First-principles data

* substitutional N at the O site in a-InGaZnO with In:Ga:Zn = 2:1:3, at an O site originally bonded to In at 2.19 Å, In at 2.22 Å, In at 2.23 Å, In at 2.25 Å: HSE06 (relaxed in HSE06) (remark: a learned potential made the glass; not checked against measurements, and a related check on crystals missed; one site in one model) (-/+) CTL above the VBM 1.67 eV
* α-quartz SiO2 [P3221], Hf on Si's site next to a vacancy of O, net spin 0 μB at charge +2 and 1 μB at charge +1, in a metastable form at charge +2: DD-r2SCAN (remark: one charge is never the lowest (negative U)) (+/2+) CTL above the VBM 4.82 eV, (+/2+) CTL below the CBM 5.77 eV
* triclinic Ge4Se3S [P-1, No. 2], substitutional carbon impurity at the sulfur site (C_{S}), an ordered alloy: DD-RSH-CAM (remark: may be too deep; a less sure level) acceptor ionization energy (-/0) 0.19 eV, (-/0) CTL below the CBM 1.24 eV
* diamond-cubic germanium [Fd-3m, No. 227], substitutional rhodium (Rh_{Ge}), net spin 0 μB at charge +1 and 1 μB at charge 0: HSE06 (0/+) CTL above the VBM 0.27 eV, donor ionization energy (0/+) 0.52 eV
* β-trisilicon tetranitride, substitutional carbon impurity at the silicon site (C_{Si}), in its lowest form at each charge: DD-r2SCAN (remark: not checked against measurements) (2-/0) CTL above the VBM 4.88 eV, pressure coefficient of ε(0/-2) − E_V 29 meV/GPa, pressure dependence of the (0/-2) level depth below E_C, d(E_C − E_T)/dP -15 meV/GPa
* HfZrO4 [P-1], Au on Zr's site, an ordered alloy: HSE06 (remark: spin-orbit coupling matters here, and is left out; less sure for a partly filled d or f shell; the host's gap may be too narrow) (-/+) CTL above the VBM 1.37 eV, (-/+) CTL below the CBM 4.08 eV, (2-/-) CTL above the VBM 3.38 eV, (2-/-) CTL below the CBM 2.07 eV, (3-/2-) CTL above the VBM 3.80 eV, (3-/2-) CTL below the CBM 1.65 eV
* S vacancy filled by CN in a freestanding 2H-MoS2 monolayer: r2SCAN+rVV10 (remark: such values missed their lab check) (0/+) CTL above the VBM 0.63 eV, donor ionization energy (0/+) 1.13 eV, (+1/0) charge transition level relative to the vacuum level -5.53 eV, acceptor ionization energy (-/0) 1.58 eV, (-/0) CTL below the CBM 0.19 eV, (0/-1) charge transition level relative to the vacuum level -4.58 eV
* substitutional N at the O site in a-InGaZnO with In:Ga:Zn = 1:3:2, at an O site originally bonded to Ga at 1.82 Å, Ga at 1.88 Å, Zn at 1.94 Å: r2SCAN (remark: a learned potential made the glass; not checked against measurements, and a related check on crystals missed; one site in one model) (-/+) CTL above the VBM 0.66 eV
* zinc-blende SiGe [F-43m], Re on Si's site, an ordered alloy, net spin 1 μB at charge 0 and 0 μB at charge -1: DD-r2SCAN acceptor ionization energy (-/0) 0.43 eV, (-/0) CTL below the CBM 0.67 eV
* cubic boron monoarsenide [F-43m, No. 216], substitutional chlorine impurity at the arsenic site (Cl_{As}): r2SCAN with HSE06 band edges (remark: a lower state may be missing) (0/+) CTL above the VBM 0.91 eV, donor ionization energy (0/+) 0.92 eV
* monoclinic HfO2 [P21/c], vanadium (V, which isn't a vacancy) on Hf's site, net spin 1 μB at charge 0 and 2 μB at charge -1: r2SCAN (remark: this method missed its lab check) acceptor ionization energy (-/0) 2.07 eV, (-/0) CTL below the CBM 2.51 eV
* wurtzite beryllium monoxide [P63mc, No. 186], missing oxygen atom (v_{O}), in its lowest form at each charge: r2SCAN (remark: not checked against measurements) (+/2+) CTL above the VBM 3.09 eV, pressure coefficient of ε(+2/+1) − E_V -24 meV/GPa, pressure dependence of the (+2/+1) level depth below E_C, d(E_C − E_T)/dP 74 meV/GPa
* alpha-aluminum(III) oxide, substitutional gallium impurity at the aluminum site (Ga_{Al}), net spin 1 μB at charge -1 and 0 μB at charge -2: DD-r2SCAN (remark: one charge is never the lowest (negative U)) (2-/-) CTL above the VBM 8.43 eV, (2-/-) CTL below the CBM 1.72 eV
* 2H-MoSe2 [P63/mmc], Si on Se's site: DD-RSH-CAM acceptor ionization energy (-/0) 0.65 eV, (-/0) CTL below the CBM 0.73 eV
* Ta3N5 [Cmcm], interstitial Mg: DD-RSH-CAM + a hydrogenic model with r2SCAN's band mass (remark: a lower state may be missing; this method missed its lab check) (+/2+) CTL above the VBM 2.29 eV, (+/2+) CTL below the CBM 0.01 eV, (0/+) CTL above the VBM 2.30 eV, donor ionization energy (0/+) 0.00 eV
* beta-gallium sesquioxide [C2/m, No. 12], substitutional mercury impurity at the gallium site (Hg_{Ga}), on the Ga site with 6 O neighbours at a mean 2.00 Å, net spin 1 μB at charge 0 and 0 μB at charge -1: HSE06 acceptor ionization energy (-/0) 1.63 eV, (-/0) CTL below the CBM 2.58 eV